First-principles data

Within r2SCAN, the Sc-Hf-Zr-Ti compound ScHf2Zr4Ti (P4/mmm, #123) is found to have an ωp of 4.09 eV, an RMS Fermi velocity of 3.07 ×10⁵ m/s, a λ × ρ0 of 9.76 ×10⁻¹⁶ Ω m², a minimum plasma energy ħω_p of 4.08 eV, a largest principal value of ωp of 4.09 eV and a ρλ product along the best axis of 9.21 ×10⁻¹⁶ Ω m².
Ca3ScHf2As6 (C2/m) was studied in r2SCAN, where its ωp equals 2.73 eV, its RMS Fermi velocity equals 5.63 ×10⁵ m/s, its λ × ρ0 equals 38.9 ×10⁻¹⁶ Ω m², its minimum plasma energy ħω_p equals 2.11 eV, its largest principal value of ωp equals 3.00 eV and its ρλ product along the best axis equals 31.9 ×10⁻¹⁶ Ω m².